First-principles data

monoclinic ordered Ga0.4Al0.6P0.6As0.4 in Cm, #8, neutral Ga vacancy (next to 2 As and 2 P), supercell of 30 atoms by r²SCAN (remark: doubtful: the moment doesn't fit the electron count, so bands are partly filled on this k-mesh) -> net spin magnetization integrated over the cell 2.687 Bohr magnetons, largest atomic spin magnetic moment 0.209 Bohr magnetons
monoclinic InNaK2P2 in C2/c, #15, Mg at the In position, 1 out of 4 by PBEsol+D3 (remark: doubtful: the moment doesn't fit the electron count, so bands are partly filled on this k-mesh) -> net spin magnetization integrated over the cell 0.668 Bohr magnetons, largest atomic spin magnetic moment 0.127 Bohr magnetons
Ga2AsSb in P3m1, neutral Sb-on-Ga antisite (next to 1 As and 3 Sb), 36-atom cell by GGA-PBE (remark: doubtful) -> net spin magnetization integrated over the cell 0.467 Bohr magnetons, largest atomic spin magnetic moment 0.043 Bohr magnetons
monoclinic Ga2Al3InN6 in Cm, #8, Eu at the In position, 1 out of 4 by HSE03 -> net spin magnetization integrated over the cell 6 Bohr magnetons, largest atomic spin magnetic moment 5.840 Bohr magnetons
rhombohedral ordered In0.5Al0.5P0.5Sb0.5 in R3m, #160, neutral P vacancy, supercell of 28 atoms by LDA (remark: doubtful) -> net spin magnetization integrated over the cell 0.108 Bohr magnetons, largest atomic spin magnetic moment 0.015 Bohr magnetons
trigonal AlIn2Sb2As in P3m1, #156, neutral Sb vacancy (next to 4 In), supercell of 24 atoms by GGA-PBEsol (remark: doubtful: the moment doesn't fit the electron count, so bands are partly filled on this k-mesh) -> net spin magnetization integrated over the cell 0.662 Bohr magnetons, largest atomic spin magnetic moment 0.060 Bohr magnetons
Zn3In2S6 in P3m1, neutral In vacancy (6-fold site), 33-atom cell by optB88-vdW (remark: doubtful: the moment doesn't fit the electron count, so bands are partly filled on this k-mesh) -> net spin magnetization integrated over the cell 1.378 Bohr magnetons, largest atomic spin magnetic moment 0.203 Bohr magnetons
Sc3InN4 in I4/mmm, neutral N interstitial, 32-atom cell by LDA -> net spin magnetization integrated over the cell 0.977 Bohr magnetons, largest atomic spin magnetic moment 0.324 Bohr magnetons
tetragonal ordered ZnS0.5Se0.5 in P-4m2, #115, neutral Zn vacancy, biaxially strained by +3% in the (001) plane, cell of 32 atoms by SCAN (remark: doubtful: the moment doesn't fit the electron count, so bands are partly filled on this k-mesh) -> net spin magnetization integrated over the cell 1.186 Bohr magnetons, largest atomic spin magnetic moment 0.194 Bohr magnetons
K2GeF6 in P-3, neutral F vacancy, 27-atom cell by r²SCAN -> net spin magnetization integrated over the cell 1 Bohr magnetons, largest atomic spin magnetic moment 0.344 Bohr magnetons
monoclinic Al5ScN6 in Cm, #8, neutral N vacancy (site 1 of 6), supercell of 36 atoms by GGA-PBE -> net spin magnetization integrated over the cell 1 Bohr magnetons, largest atomic spin magnetic moment 0.305 Bohr magnetons
triclinic ordered Si2.25Ge0.75N4 in P1, #1, neutral N vacancy (site 7 of 16), supercell of 28 atoms by LDA -> net spin magnetization integrated over the cell 0.999 Bohr magnetons, largest atomic spin magnetic moment 0.230 Bohr magnetons
PtTe2 (platinum ditelluride), Bi at the Pt position in a sheet, 1 out of 12 by GGA-PBEsol -> net spin magnetization integrated over the cell 0.975 Bohr magnetons, largest atomic spin magnetic moment 0.151 Bohr magnetons
trigonal ordered MoSe0.5Te1.5 in P3m1, #156, neutral Se vacancy, supercell of 24 atoms by GGA-PBE (remark: doubtful) -> net spin magnetization integrated over the cell 0.110 Bohr magnetons, largest atomic spin magnetic moment 0.043 Bohr magnetons
beta-Si3N4 in P63/m, neutral N vacancy (site 1 of 2), 28-atom cell by GGA-PBE (remark: doubtful) -> net spin magnetization integrated over the cell 0.499 Bohr magnetons, largest atomic spin magnetic moment 0.074 Bohr magnetons
InGaZnO4 in R3m, N substituting for O (next to 3 In and 1 Zn), 25% N by PBE+D4 -> net spin magnetization integrated over the cell 1 Bohr magnetons, largest atomic spin magnetic moment 0.940 Bohr magnetons
trigonal ordered MoS1.5Se0.25Te0.25 in P3m1, #156, Cl at the S position (site 5 of 6), 1 out of 18 by PBE+D3(BJ) (remark: doubtful) -> net spin magnetization integrated over the cell 0.344 Bohr magnetons, largest atomic spin magnetic moment 0.081 Bohr magnetons
hexagonal AlS (aluminum monosulfide) in P63mc, #186, Sb at the S position (site 1 of 4), 1 out of 24 by PBE+D3(BJ) -> net spin magnetization integrated over the cell 1 Bohr magnetons, largest atomic spin magnetic moment 0.193 Bohr magnetons
rhombohedral ordered LiTa0.5Nb0.5O3 in R3, #146, Mo at the Ta position, 1 out of 4 by WC -> net spin magnetization integrated over the cell 0.994 Bohr magnetons, largest atomic spin magnetic moment 0.570 Bohr magnetons
orthorhombic ordered Ba0.5Sr0.5TiO3 in Imm2, #44, neutral O vacancy (site 3 of 3), supercell of 30 atoms by GGA-PBE (remark: doubtful: the moment doesn't fit the electron count, so bands are partly filled on this k-mesh) -> net spin magnetization integrated over the cell 1.522 Bohr magnetons, largest atomic spin magnetic moment 0.269 Bohr magnetons
ordered Sb2Se1.5Te1.5, P at the Te position (site 3 of 3) in a sheet, 1 out of 6 by r²SCAN (remark: doubtful: the moment doesn't fit the electron count, so bands are partly filled on this k-mesh) -> net spin magnetization integrated over the cell 0.555 Bohr magnetons, largest atomic spin magnetic moment 0.050 Bohr magnetons
2H-SiC in P63mc, P substituting for Si, 1 in 18 by GGA-PBE (remark: doubtful) -> net spin magnetization integrated over the cell 0.244 Bohr magnetons, largest atomic spin magnetic moment 0.014 Bohr magnetons
tetragonal ordered BaHf0.5Zr0.5O3 in P4/mmm, #123, K at the Ba position, 25% K substitution by RPBE (remark: doubtful: the moment doesn't fit the electron count, so bands are partly filled on this k-mesh) -> net spin magnetization integrated over the cell 0.674 Bohr magnetons, largest atomic spin magnetic moment 0.040 Bohr magnetons
monoclinic ordered Ge0.75Si0.25O2 in P2, #3, neutral F interstitial, supercell of 24 atoms by SCAN -> net spin magnetization integrated over the cell 1 Bohr magnetons, largest atomic spin magnetic moment 0.430 Bohr magnetons
cubic Mg3NH3 in Pm-3m, #221, Cu at the Mg position, 1 out of 12 by GGA-PBE -> net spin magnetization integrated over the cell 1 Bohr magnetons, largest atomic spin magnetic moment 0.502 Bohr magnetons
hexagonal TiO2 (titanium dioxide) in P6222, #180, N at the O position, 16.7% N substitution by r²SCAN -> net spin magnetization integrated over the cell 1 Bohr magnetons, largest atomic spin magnetic moment 0.615 Bohr magnetons
AlSc2N3 in Immm, C substituting for N (site 2 of 2), 16.7% C by GGA-PBEsol (remark: doubtful) -> net spin magnetization integrated over the cell 0.002 Bohr magnetons, largest atomic spin magnetic moment 0.001 Bohr magnetons
orthorhombic ordered Ge0.5Si0.5O2 in C2221, #20, Ag at the Si position, 1 out of 4 by GGA-PBEsol -> net spin magnetization integrated over the cell 1 Bohr magnetons, largest atomic spin magnetic moment 0.181 Bohr magnetons
2H-molybdenum diselenide in P63/mmc, #194, neutral native Mo interstitial, supercell of 24 atoms by rev-vdW-DF2 (remark: doubtful: the moment doesn't fit the electron count, so bands are partly filled on this k-mesh) -> net spin magnetization integrated over the cell 3.625 Bohr magnetons, largest atomic spin magnetic moment 2.198 Bohr magnetons
monoclinic zirconia, neutral Zr vacancy, supercell of 24 atoms by GGA-PBEsol -> net spin magnetization integrated over the cell 4 Bohr magnetons, largest atomic spin magnetic moment 0.709 Bohr magnetons
orthorhombic bismuth vanadate, neutral O vacancy (2-fold site), supercell of 48 atoms by r²SCAN -> net spin magnetization integrated over the cell 2 Bohr magnetons, largest atomic spin magnetic moment 0.711 Bohr magnetons
trigonal ordered W0.5Mo0.5Se1.5Te0.5 in P3m1, #156, I at the Se position (site 6 of 6), 16.7% I substitution by rev-vdW-DF2 (remark: doubtful) -> net spin magnetization integrated over the cell 0.102 Bohr magnetons, largest atomic spin magnetic moment 0.061 Bohr magnetons